We ran DFT-HSE06 on the Ni_Hf defect in tetragonal hafnium oxide (remark: less sure for a partly filled d or f shell; an unsure finite-size correction; the host's gap may be too narrow; this method missed its lab check) and found that its (6+/5+) defect level above the top of the valence band is 1.26 eV and its (6+/5+) defect level below the bottom of the conduction band is 5.07 eV.
When the Cl_i defect in antimonselite (antimony selenide) is calculated with r²SCAN+rVV10 with HSE06 band edges (remark: a lower state may be missing; the guest may have taken a host atom's site), the (3+/1+) defect level above the top of the valence band is 0.37 eV, the (3+/1+) defect level below the bottom of the conduction band is 1.04 eV, the (1+/1-) defect level above the top of the valence band is 0.66 eV and the (1+/1-) defect level below the bottom of the conduction band is 0.75 eV.
When a nearest-neighbor Mg_Si–Ti_Si pair in 4H-silicon carbide (on the quasi-cubic site of Si and the quasi-cubic site of Si, net spin 2 μB at charge 0 and 1 μB at charge -1) is calculated with DFT-r2SCAN (remark: the spin is unsure; this method missed its lab check), the (0/1-) defect level above the top of the valence band is 0.38 eV and the (0/1-) defect level below the bottom of the conduction band is 2.23 eV.
When Ti on Si's site in Si2N2O (space group Cmc21) (net spin 2 μB at charge -2 and 1 μB at charge -3, in a metastable form at charge -2) is calculated with DFT-HSE06 (remark: one charge is never the lowest (negative U)), the (2-/3-) defect level above the top of the valence band is 3.89 eV and the (2-/3-) defect level below the bottom of the conduction band is 2.70 eV.
When N on O's site next to Zn on Ga's site in InGaZnO4 (space group P2/m) (with its cations ordered, on the O site with 1 Ga + 3 In neighbours at a mean 2.15 Å, net spin 1 μB at charge +3 and 2 μB at charge +2, in a metastable form at charge +2) is calculated with DFT-r2SCAN (remark: it has rearranged away from the named sites; an unsure charge correction; this method missed its lab check), the (3+/2+) defect level above the top of the valence band is 1.76 eV and the (3+/2+) defect level below the bottom of the conduction band is 0.03 eV.
When a nearest-neighbor C_Al–Si_Al pair in alpha-alumina (space group R-3c) (in its lowest form at each charge) is calculated with DFT-r2SCAN (remark: not checked against measurements), the (2+/1+) defect level above the top of the valence band is 3.46 eV, the pressure derivative of the (+2/+1) level position above the valence-band maximum is -18 meV/GPa and the pressure derivative of the (+2/+1) level depth below the conduction-band minimum is 68 meV/GPa.
We ran DFT-HSE06 on Se on Si's site next to Sn on Si's site in diamond cubic Si (space group Fd-3m) (in its lowest form at each charge) and found that its (1+/0) defect level above the top of the valence band is 0.93 eV, its pressure derivative of the (+1/0) level position above the valence-band maximum is -9 meV/GPa and its pressure derivative of the (+1/0) level depth below the conduction-band minimum is -9 meV/GPa.
We ran DD-RSH-CAM on the Pd_Hf defect in HZO (space group P2_1) (an ordered alloy) (remark: less sure for a partly filled d or f shell; the carriers may be the host's own; a charge may not be stable) and found that its (2+/1+) defect level above the top of the valence band is 1.25 eV and its (2+/1+) defect level below the bottom of the conduction band is 5.47 eV.